SevenNet-0 (machine-learned potential) predicts that InSnO3 (P-31m) has a ΔEf of -1.4 eV atom⁻¹.
OFR2 gives VS2 (R-3m) (remark: doubtful: it includes the strain energy of another functional's geometry) a ΔEf of -1.0 eV atom⁻¹.
r2SCAN meta-GGA predicts that HfCoCu4 (F-43m) (remark: doubtful) has a ΔEf of -0.1 eV atom⁻¹.
OFR2 predicts that Mn3CoNi4 (P4/mmm) (remark: doubtful: it includes the strain energy of another functional's geometry) has a ΔEf of 0.0 eV atom⁻¹.